gaseous ZrCl2(OMe) (name: dichloro(methoxo)zirconium) was studied in binary-encounter-Bethe (BEB) theory on G0W0 levels//ωB97X-D3(BJ) (remark: not checked against measurements), where its peak total electron-impact ionization cross section equals 16.4 Å² and its electron energy at the peak of the ionization cross section equals 72 eV. Within RPBE on r2SCAN geometries, calcium diffusion by exchange with a vacancy in RuSi in Pm3̄m, cubic (substituting for Ru, as a complex with a vacant Ru site) (remark: not checked against measurements; may not be converged with the cell's size) is found to have a solute-vacancy binding energy (positive if they attract) of 0.38 eV. Within HSE06 on r2SCAN+rVV10 geometries, tetragonal (P42/nmc) Hf0.25Zr0.75O2 with Ga on 12.5% of the cation sites and compensating vacancies on 3.12% of the O sites (stress-free, one quasi-random Zr21Hf7Ga4O62 cell) (remark: the same calculation in r2SCAN+rVV10 missed its lab check; the polar phase is strongly distorted; the tetragonal cell is distorted, and is tetragonal only on average) is found to have an energy relative to the polar Pca21 phase of -29.7 meV per formula unit. An O atom (neighbours Ga at 1.83 Å (which has 4 O), Zn at 2.01 Å (4 O), Zn at 2.05 Å (5 O), Zn at 2.30 Å (5 O)) in InGaZnO₄ (amorphous, quench rate = 3 K/ps) (non-defective cell, melt-quench realization 8, spectrum broadened by 1 eV, photon energies calibrated using the experimental ZnO peak) was studied in r2SCAN with half a core hole (remark: such values missed their lab check; a learned potential made the glass), where its onset of the O K-edge absorption (where the cross-section reaches 0.25 Mb) equals 532.26 eV, its centroid of the O K-edge absorption (over 528 to 548 eV) equals 538.86 eV, its peak energy of the O K-edge absorption (1st of 4 peaks) equals 534.2 eV, its peak energy of the O K-edge absorption (2nd of 4 peaks) equals 536.1 eV, its peak energy of the O K-edge absorption (3rd of 4 peaks) equals 539.5 eV and its peak energy of the O K-edge absorption (4th of 4 peaks) equals 542.1 eV. interstitial-type O defect near the interface of an orthorhombic Hf₀.₅Zr₀.₅O₂(100) layer on non-crystalline SiO₂ (host a-SiO₂, depth from interface 1: 4.4 Å, bonded neighbors: 2 Si at q = 0, 2 Si at q = -2) was studied in HSE (remark: one site in one model; the defect moves or rebonds away from this site; this method missed its lab check; includes rebonding), where its vertical level above valence band of orthorhombic Hf0.5Zr0.5O2 (charge -1 to 0) equals 0.33 eV, its relaxation energy after the vertical transition (charge -1 to 0) equals 2.70 eV and its mass-weighted displacement ΔQ between the charge states (0/-1) equals 6.9 amu^½ Å. The point defect Pd_Zn in ordered Mg₀.₂₅Zn₀.₇₅Se in P4̄3m, cubic (chemically ordered alloy) was studied in DD-RSH-CAM (remark: less sure for a partly filled d or f shell), where its transition level above valence band (+1/0) equals 0.60 eV, its transition level below conduction band (+1/0) equals 2.77 eV, its transition level above valence band (0/-1) equals 1.71 eV and its transition level below conduction band (0/-1) equals 1.67 eV. Within r2SCAN ΔSCF on HSE06 geometries, an O atom (bonded to 3 Al at 1.80 to 1.82 Å; 2.4 Å from the defect's centre; 3.9 Å into the amorphous Al2O3 from the other interface) at an O vacancy (charge 0; 5.1 Å into the amorphous Al2O3 from the interface) in a stack of amorphous Al₂O₃ with an amorphous HfO₂ overlayer (remark: atoms' shifts narrowly missed their lab check; one small model of the interface) is found to have a core-level O 1s binding-energy shift (relative to the same atom without the defect) of 0.10 eV. A C atom (bonded to 2 C and N) of intact adsorbed aniline on hydroxylated (1̄11) facet of m-HfO₂ bearing 2.3 terminal and 2.3 bridging OH groups plus 2.3 adsorbed H₂O per nm² (at a coverage of 0.76/nm²) was studied in r2SCAN ΔSCF on r2SCAN+rVV10 geometries (remark: not checked against measurements), where its core-level C 1s binding-energy shift (relative to C bonded to N and 2 C in gaseous aniline) equals -0.31 eV, its initial-state part of the C 1s shift (relative to C bonded to N and 2 C in gaseous aniline) equals 0.83 eV and its final-state (screening) part of the C 1s shift (relative to C bonded to N and 2 C in gaseous aniline) equals -1.14 eV. Adsorbed atomic H on the (111) surface of Al in Fm-3m (unreconstructed, with the B step (close-packed, with a triangular microfacet), on the vicinal (332) surface with terraces 13.1 Å wide, one H per 8.5 Å of step, with H in the terrace's middle, bonded to 1 Al of the terrace) was studied in GGA-PBEsol, where its height above the unrelaxed terrace equals 1.93 Å and its shortest H-Al distance equals 1.63 Å. Within HSE, the Li_Ga–As_N pair in GaN (charge +1, spin 1/2, about C1 symmetry, nucleus: As with 1 N at 2.01 Å, 1 Li at 2.32 Å and 2 Ga at 2.41 to 2.46 Å, part of the defect and with the most spin) (remark: a lower, rearranged state exists) is found to have a quadrupole coupling eQVzz/h of ⁷⁵As of -242 MHz, a field-gradient asymmetry η of 0.79, a net spin on the atom (in its Voronoi cell) of 0.405 electrons, a net s spin on the atom (in its PAW sphere) of 0.017 electrons, a net p spin on the atom (in its PAW sphere) of 0.232 electrons and a net d spin on the atom (in its PAW sphere) of 0.004 electrons. Within HSE06 (relaxed in HSE06), Cl occupying the oxygen site in amorphous 2:1:1 In-Ga-Zn oxide (O site, pre-defect bonds to In of 2.02/2.06/2.12 Å, E_F = E_C, vs. ½Cl₂ and ½O₂) (remark: a learned potential made the glass; not checked against measurements; one site in one model) is found to have a formation energy (charge +1) of 1.76 eV. Within r²SCAN, an O atom (bonded to 3 Ga; 2.97 Å from the defect) at an O vacancy holding one H (charge +1; as H on metal; the missing O was bonded to 3 Ga; nearest metals Ga at 1.9 Å, Ga at 2.0 Å, Ga at 2.3 Å, Ga at 3.4 Å and Ga at 3.4 Å) in non-crystalline Ga-Zn oxide of metal composition Ga:Zn = 5:1 (remark: such values missed their lab check; a learned potential made the glass) is found to have a quadrupole coupling C_Q of ¹⁷O of 3.67 MHz and a field-gradient asymmetry η of 0.78. Within DFT-LDA, a bilayer of MoSiGeN4 (N-Si-N-Mo-N-Ge-N from the bottom) on WSi2N4 in AbBcBbA CaAbAaC stacking (sites lettered from the bottom, anions in capitals, strained to a common lattice) (remark: not checked against measurements) is found to have a valence band maximum relative to the vacuum above of -5.952 eV and a conduction band minimum relative to the vacuum above of -4.498 eV. Within PBEsol ΔSCF on r2SCAN geometries, the Oᵢ–La_Al pair in alpha-Al₂O₃ in R3̄c, rhombohedral (charge -2, atom: Al with 6 O at 1.77 to 2.31 Å, 3.9 Å from the defect) (remark: such values missed their lab check, which had only other elements) is found to have a core-level Al 2p binding-energy shift (relative to the perfect crystal) of -0.68 eV. A Zn atom (bonded to 4 O; 3.55 Å from the defect) at interstitial H (charge -1; as a hydroxyl; nearest metals Zn at 2.5 Å, In at 2.7 Å, Zn at 2.7 Å, Zn at 2.8 Å and In at 3.1 Å) in amorphous In-Ga-Zn oxide (In:Ga:Zn = 2:1:3) was studied in r²SCAN (remark: not checked against measurements; a learned potential made the glass; metals trap two of the electrons, and in HSE06 such forms are almost never as stable as charge +1; includes a lasting rearrangement of the glass; without the cell's charged background, about 0.2 eV higher per unit of positive charge; with the core hole its sign may differ), where its initial-state Zn 1s binding-energy shift (relative to its element's mean in the defect-free film) equals 0.21 eV and its initial-state Zn 1s binding-energy shift (relative to the same atom without the defect) equals -0.01 eV. Within r2SCAN+rVV10 + harmonic transition-state theory on rescaled r2SCAN geometries and vibrations, diffusion of interstitial bromine in VSi₂ in P6₂22, hexagonal (kick-out configuration with Br in place of Si at the energy minimum, transport in the fastest direction, lying within the (001) plane) (remark: not checked against measurements; the lowest interstitial has a host atom off its site, which may take a high barrier to reach; in the undisturbed crystal it would dissolve less, bind to vacancies much more strongly and perhaps move faster; the small cell strains the saddle, raising its energy; most of the impurity would be trapped at vacancies, so a measured diffusivity would be lower) is found to have a log10 of the diffusivity in m²/s (100 °C) of -31.2, a log10 of the diffusivity in m²/s (400 °C) of -20.6, a log10 of the diffusivity in m²/s (800 °C) of -15.7, an activation energy of diffusion (Arrhenius slope at 400 °C) of 1.75 eV and a log10 of the diffusion prefactor D0 in m²/s (400 °C) of -7.5. Within r2SCAN+rVV10//rev-vdW-DF2, the reaction Ru(Me-amd)2(CO)2* → Ru(Me-amd)(CO)2* + Me-amd* on Ru(0001) (Me-amd: N,N'-dimethylacetamidinate) (remark: the same calculation in rev-vdW-DF2 missed its lab check; DFT didn't follow the whole path) is found to have an activation barrier from the adsorbed reactant of 0.40 eV and an energy of the transition state relative to the gas-phase reactant of -5.13 eV. zinc blende AlN with Zn on 4.17% of the cation sites and Ge on 4.17% of the cation sites (stress-free, one quasi-random Al44Zn2Ge2N48 cell) was studied in HSE06 on r2SCAN+rVV10 geometries (remark: not checked against measurements), where its highest filled level relative to the wurtzite phase's (aligned at the anions) equals 0.70 eV and its lowest empty level relative to the wurtzite phase's (aligned at the anions) equals -0.94 eV. Within GGA-PBEsol, a periodically repeated stack of (001)-oriented TiO₂ and HfO₂ layers on a common anatase lattice (2/1 cation-layer repeat, stress σ = 0, SG C2/c, ideal anatase axes, a ≤ b) (remark: the same calculation in r2SCAN+rVV10 missed its lab check) is found to have a soft-mode frequency along a of 213 cm-1, a soft-mode frequency along b of 213 cm-1, a soft-mode frequency along c of 135 cm-1, a soft-mode share of the ionic permittivity along a of 0.19, a soft-mode share of the ionic permittivity along b of 0.19 and a soft-mode share of the ionic permittivity along c of 0.12. Within PBEsol on HSE06 geometries, the Hᵢ–Sc_Zr pair in baddeleyite (ZrO₂) (+1 charge state, S = 1/2, symmetry close to C1) (remark: a lower, rearranged state exists) is found to have a net spin on all the H atoms of 0.00 electrons, a net spin on all the O atoms of 1.05 electrons, a net spin on all the Sc atoms of -0.01 electrons and a net spin on all the Zr atoms of -0.04 electrons. the reaction Al(Me-amd)Cl* → AlCl* + Me-amd* on Al/Cu-terminated θ-CuAl2(101) (Me-amd: N,N'-dimethylacetamidinate) was studied in harmonic transition-state theory on rev-vdW-DF2 (remark: this method missed its lab check on barriers; the surface itself rearranges; DFT didn't follow the whole path), where its log10 of the forward rate constant in s⁻¹ (200 °C) equals 6.5, its log10 of the forward rate constant in s⁻¹ (300 °C) equals 7.3, its log10 of the forward rate constant in s⁻¹ (400 °C) equals 7.9 and its log10 of the backward rate constant in s⁻¹ (300 °C, per site at unit coverages) equals 10.4. Within r2SCAN+rVV10, the clean InP(110) surface with an adsorbed Mn_4 cluster (lowest total energy among the structures sampled, no cluster-surface reaction) (remark: this method missed its lab check; an atom lies within the surface; includes a change of depth between the clusters; rests on an intact structure that is metastable against reacting with the surface; its magnetic state differs between methods) is found to have an energy to split into adsorbed clusters of 2 and 2 atoms of 1.39 eV. An F atom (in F5Mo; bonded to Mo, and to 2 La of the surface; F-Mo 2.07 Å, F-surface La 2.70 to 2.71 Å) of reacted MoF6 (split into F5MoO (with O from the slab, on La) and F (on La)) on clean h-La₂O₃(0001) surface (at a coverage of 0.83/nm²) was studied in r2SCAN ΔSCF on r2SCAN+rVV10 geometries (remark: its lab check passed, but had no case like this; other products may be lower; a little less sure, as it converged slowly), where its core-level F 1s binding energy (from the vacuum level of the adsorbate-free surface, calibrated to one measured line) equals 689.67 eV. a free-standing (101) film of 6 cation layers cut from tetragonal (P42/nmc) Hf0.5Zr0.5O2 (indexed on a 3.6 × 3.6 × 5.2 Å cell, Hf and Zr in alternate planes, with 2 H2O taken up on each face, doped with 2 Y for Hf and 1 O vacancy per 45 Å² cell, dopants in the second cation layer at the face with the higher vacuum level before doping) was studied in r2SCAN on r2SCAN+rVV10 geometries (remark: not checked against measurements; sensitive to the arrangement of H), where its change on doping in the vacuum-level step (face with the higher vacuum level before doping minus face with the lower vacuum level before doping) equals 0.43 eV. WF₆ adsorbed on bare W-terminated WC(0001) (1.14 intact molecules per nm²) was studied in rev-vdW-DF2 (remark: the same calculation in r2SCAN+rVV10 missed its lab check; at best metastable, as a reacted form is lower in r2SCAN+rVV10), where its adsorption energy (negative if bound) equals -1.56 eV. Within r2SCAN-D4/SMD//B3LYP-D4, peroxyacetic acid/HF oxidation of the Si-Si bond in the silicon cluster model SiF₃-SiH₃, in water (nonconcerted oxidation, 3 additional explicit H₂O, 1 M preformed etchant complex) (remark: this method missed its lab check) is found to have a Gibbs energy barrier at 25 °C (largest rise from the reactants or any minimum reached first) of 21.8 kJ/mol and a log10 of the Eyring rate per bond in s⁻¹ (25 °C, 1 mol/L of preassociated etchant) of 9.0. Within binary-encounter-Bethe (BEB) theory on G0W0 levels//ωB97X-D3(BJ), gaseous SO2I2 (name: diiododioxosulfur) (remark: not checked against measurements) is found to have an electron-impact ionization rate coefficient (Maxwellian electrons, kT = 2 eV) of 4.8e-16 m³/s, an electron-impact ionization rate coefficient (Maxwellian electrons, kT = 3 eV) of 3.9e-15 m³/s, an electron-impact ionization rate coefficient (Maxwellian electrons, kT = 5 eV) of 2.4e-14 m³/s and an electron-impact ionization rate coefficient (Maxwellian electrons, kT = 10 eV) of 1.2e-13 m³/s. Within binary-encounter-Bethe (BEB) theory on Hartree-Fock orbitals with an ωB97M-V threshold, gaseous SnMe3(NiPr2) (name: (diisopropylamido)trimethyltin) (remark: not checked against measurements) is found to have an electron energy at the peak of the ionization cross section of 72 eV. The band of the rock of NH2 bonded to Hf and Si (mixed with the Si-N stretch of NH2 bonded to Hf and Si; one mode per cell) at the reacting site before the step N-HfCl(NH2)2* + NH3 → N-Hf(NH2)3* + HCl (earlier: HfCl4 binds at N-H and loses Cl as HCl, then NH3 replaces the grafted group's Cl with NH2, releasing HCl (twice)) on β-Si3N4(0001) with 6.0 NH2 and 6.0 NH per nm² (1.5 nm² cell) was studied in GGA-PBEsol (remark: such values missed their lab check in r2SCAN+rVV10; less sure, as it couples to atoms that were held), where its harmonic wavenumber equals 820 cm-1. H-decorated Pt_Si near the interface of SiO₂ on Si(001), interface model 3 (distance from interface 1 into the Si: 3.4 Å) was studied in HSE (remark: one site in one model; the passivant doesn't stay bonded at the defect; not checked against measurements), where its transition level above valence band of Si (+1/0) equals 0.31 eV and its transition level above valence band of Si (0/-1) equals 0.40 eV. Within r²SCAN, an N dangling bond with three Ga back bonds close to the interface of Al₂SiO₅ on (0001) GaN (1.0 Å into the GaN from interface 2, the N face, (000-1), of GaN against Al2SiO5, total charge 0, reaction: N-H → bare N + H on a nearby anion) (remark: one path at one site in one model; the products have a lower arrangement; not checked against measurements) is found to have a reverse barrier of 0.11 eV and a reaction energy (final less initial state) of 1.75 eV. Within r2SCAN ΔSCF, an O atom (neighbours Ga at 1.92 Å (which has 5 O), In at 2.13 Å (6 O), In at 2.14 Å (6 O), In at 2.38 Å (6 O)) in amorphous In-Ga oxide (In:Ga = 1:2) (defect-free, quenched sample 3) (remark: not checked against measurements; a learned potential made the glass) is found to have a core-level O 1s binding-energy shift (relative to its element's mean in the defect-free film) of -0.45 eV.